{"compound": "Pmc21 AlInN2(010) [wurtzite (10-10)] on P2/c InTaO4(010)", "method": "r2SCAN+rVV10", "ideal work of separation (W_sep) [J/m^2]": 2.34, "shortest nearest-neighbor distance across the interface [Å]": 2.14, "interface dipole (ID) [eV]": -0.0114}
{"compound": "P42/mbc SeO2(100) on Pna21 ZnSiN2(010)", "method": "r2SCAN+rVV10", "ideal work of separation (W_sep) [J/m^2]": 1.06, "shortest nearest-neighbor distance across the interface [Å]": 1.72, "interface dipole (ID) [eV]": 0.0389}
{"compound": "fcc Ag (111) deposited on orthorhombic BaAu₂P₄ (111)", "method": "r2SCAN+rVV10", "remark": "this method failed a lab check: work of separation", "ideal work of separation (W_sep) [J/m^2]": 1.47}
{"compound": "tetragonal TeO₂ (101) deposited on tetragonal PrOBr (001)", "method": "r2SCAN+rVV10 with HSE06 band edges", "remark": "4f levels left out", "VBO (TeO₂ − PrOBr) [eV]": 0.654, "CBO (TeO₂ − PrOBr) [eV]": -0.600}